First-principles data

1. LiZnP (lithium zinc phosphide) (F4̄3m), +2.25% axial strain along [110] at fixed cross-section: WC calculated direct band gap 1.423 eV
2. rock-salt RbBr (Fm3̄m): r²SCAN calculated direct band gap 4.888 eV; vs measured: band gap = 7.4 eV (rocksalt)
3. Zn₅S₄Se (R3m): r²SCAN calculated direct band gap 2.238 eV
4. calcite-type GaBO₃ (R3̄c): r²SCAN calculated direct band gap 4.530 eV
5. NaLiBi2O6 (R3): r²SCAN calculated direct band gap 1.672 eV
6. LaY₂LuO₆ (lanthanum yttrium lutetium oxide) (P3m1), +4.5% [0001] uniaxial strain: HSE06@PBE calculated direct band gap 5.968 eV
7. CdCaH2F2 (Cmmm): vdW-DF-C09 calculated direct band gap 3.530 eV
8. 2H-SiC (P63mc), +3.38% shear strain between [0001] and [1-100]: GW (G0W0@PBE) calculated direct band gap 4.991 eV; vs measured: unstrained SiC (3C, F-43m): smallest direct gap = 6.0 eV (298 K)
9. rutile ZnF₂, -1.5% [001] uniaxial strain: PBE+D3 calculated direct band gap 3.501 eV; vs measured: unstrained ZnF2 (P42/mnm): band gap = 7.0 eV
10. K₂TaNbO₆ (potassium tantalum niobium oxide) (Fm3̄m): GW (G0W0@PBE) calculated direct band gap 2.724 eV
11. VFeSb (vanadium iron antimonide) (F4̄3m): GW (G0W0@PBE) calculated direct band gap 0.964 eV
12. GaSbO4 (P3121), on the lattice of GaAsO4: PBEsol calculated direct band gap 2.016 eV
13. Cd2SSe (P4/mmm): r2SCAN+rVV10 (remark: doubtful: the gap is so narrow that the bands may be crossed or inverted) calculated direct band gap 1.148 eV
14. In₂GaAlN₄ (indium gallium aluminum nitride) (Pm), -1% [001] uniaxial strain: HSE06@PBE calculated direct band gap 1.707 eV
15. CdZn2O3 (Imm2), +1.5% biaxial strain in the (001) plane, other dimensions held: HSE06@PBE calculated direct band gap 1.698 eV
16. In₆TeSSe₄, 2D sheet, +3.2% in-plane uniaxial strain perpendicular to the shortest lattice vector, other dimensions fixed: PBEsol calculated direct band gap 1.228 eV